Simulation summary

CoAgCu3 (space group R3m), -3% biaxial strain in the (0001) plane, other dimensions held / DFT (PBEsol) / net magnetic moment 0.3 μB/atom
Ti2Ag3 (space group I4/mmm), at 10 GPa / hybrid DFT (HSE06) / net magnetic moment 0.4 μB/atom
Fe2TeS6 (space group P4_2/mnm), at 5 GPa / AM05 / net magnetic moment 0.4 μB/atom
CoCu7 (space group P-6m2), on the lattice of Cu7Ag / BLYP / net magnetic moment 0.2 μB/atom